compound & symmetry & case & method & remark & result \\
\hline
GeSi$_2$Sn$_3$ & #8 & - & PBEsol & - & transverse speed of sound in a polycrystal 2.647 km/s; elastic Debye temperature 290.7 K \\
wolframite-type MgWO4 & P2/c & Ni substituting for Mg, 1 in 8 & HSE06 & - & substitution energy 2.98 eV \\
Cu$_3$STe$_3$V & #160 & - & PET-OMAD-S+D3(BJ) (machine-learned potential) & - & volume 21.5 Å³ per atom \\
Al$_3$CoNi$_2$Ru$_2$ & #160 & - & HSE06 & - & density of states within about 0.2 eV of the Fermi level 0.324 states/eV per atom; spin polarisation near the Fermi level -21.34 %; largest spin moment on one atom 2.304 μB \\
Al$_5$IrNiRu$_3$ & #99 & - & HSE12s & - & density of states within about 0.4 eV of the Fermi level 0.294 states/eV per atom \\
scandium(III) sulfide & #70 & Li replacing Sc (site 1 of 2), substitution level 1/16 & r2SCAN+rVV10 & doubtful: the moment doesn't fit the electron count, so bands are partly filled on this k-mesh & net spin moment of the cell 1.268 μB; largest spin moment on one atom 0.246 μB \\
Cu3AgSn2S4Se2 & P1 & - & PET-OMAD-S (machine-learned potential) & - & bulk modulus 66 GPa \\
HfIrRhSc & #216 & neutral antisite Hf on the Rh sublattice, simulation box of 32 atoms & r2SCAN+SOC & - & density of states within about 0.4 eV of the Fermi level 0.692 states/eV per atom \\
CuK$_2$N$_6$O$_{12}$Pb & #69 & neutral antisite Pb on the K sublattice, 44-site supercell, all Δμ = 0 relative to the elemental phases & HSE06 & doubtful: it includes the strain energy of another functional's geometry & formation energy 2.91 eV \\
Al$_2$Ga$_2$N$_3$P & #35 & neutral antisite Al on the Ga sublattice, simulation box of 32 atoms & HSEsol & - & theoretical widest gap near the Fermi level 0.779 eV; theoretical gap between filled and empty levels 0.779 eV \\
BaMgO$_2$(100) slab & #129 & slab thickness = 9.8 Å & r2SCAN+D4 & - & ionization energy 4.15 eV \\
ZrCuSiAs-type AsLaOZn & - & Cd replacing Zn, substitution level 1/8 & PBEsol & - & substitution energy 0.37 eV \\
AsPtSb & #198 & neutral antisite Sb on the As sublattice, 48-site supercell, all Δμ = 0 relative to the elemental phases & OFR2 & doubtful: it includes the strain energy of another functional's geometry & formation energy 0.18 eV \\
Co$_3$Ru$_2$(100) slab & #12 & slab thickness = 10.9 Å & HSE06 & doubtful: it includes the strain energy of another functional's geometry & surface energy 2.35 J/m² \\
Co$_2$FePt & #123 & neutral vacancy on the Fe sublattice, 32-site supercell, all Δμ = 0 relative to the elemental phases & PET-OMat-S (machine-learned potential) & - & formation energy 1.97 eV \\
Cs2CuAgO2 & Fmmm & - & r2SCAN & - & volume 25.8 Å³ per atom \\
ordered Rb$_{0.8}$K$_{0.2}$H & R$\bar{3}$m & (11$\bar{2}$0) face, t$_{film}$ = 4.1 Å & HISS & - & ionization energy 4.28 eV \\
Mg3Pd4Al2 & P-3m1 & neutral Mg-on-Al antisite, 36-atom cell & TM & - & density of states within about 0.4 eV of the Fermi level 0.381 states/eV per atom \\
Hf$_2$N$_4$NbZr & #123 & neutral antisite Nb on the Hf sublattice, simulation box of 32 atoms & PBEsol & - & density of states within about 0.4 eV of the Fermi level 0.370 states/eV per atom \\
HgS$_3$Te$_2$Zn$_4$(010) slab & #8 & slab thickness = 4.1 Å & PET-OMat-S (machine-learned potential) & - & surface energy 0.15 J/m² \\
scandium(III) telluride(010) slab & #71 & slab thickness = 17.3 Å & BEEF-vdW & - & electron affinity 4.68 eV \\
NbW3Si8 & P4/mmm & Zn substituting for Si (site 4 of 4), 1 in 32 & HSE06 & doubtful: it includes the strain energy of another functional's geometry & substitution energy 1.38 eV \\
Mo$_2$S$_{10}$W$_3$ & - & sheet & HSE06 & - & lattice constant a 3.156 Å; lattice constant b 27.33 Å; height between the outermost atoms 3.112 Å \\
BeHgS$_3$Zn & #44 & Sb replacing S (next to 2 Be), substitution level 1/15 & PBEsol0 & doubtful & theoretical widest gap near the Fermi level 1.373 eV \\
Rb2CoNi2S4 & Fmmm & neutral Co vacancy, 36-atom cell, from the pure elements & HSE06 & doubtful: it includes the strain energy of another functional's geometry & formation energy 2.96 eV \\
SnTaTi & #139 & - & PBEsol & - & volume 19.0 Å³ per atom \\
beta-diniobium carbide & #162 & Cd replacing Nb, substitution level 1/18 & PBEsol & - & substitution energy 3.48 eV \\
NbScSi(100) slab & #139 & slab thickness = 5.7 Å & PBEsol & - & work function 3.91 eV \\
Au$_2$Br$_4$K$_5$Rb & #5 & - & HSE06 & - & bulk modulus 12 GPa \\
AuGaZr$_4$ & #124 & neutral antisite Au on the Zr sublattice, simulation box of 24 atoms & PBEsol & - & density of states within about 0.4 eV of the Fermi level 1.020 states/eV per atom \\
Ge$_2$STe(010) slab & #11 & slab thickness = 10.0 Å & HSE06 & - & electron affinity 3.88 eV \\
Ca3Pt3NiPd2Ge6 & F222 & - & MACE-MPA-0 (machine-learned potential) & doubtful: the cell and its end members may not have kept one structure & energy of mixing from CaPtPdGe2 and CaPtNiGe2 in the I-4m2 structure -6.396 meV/atom \\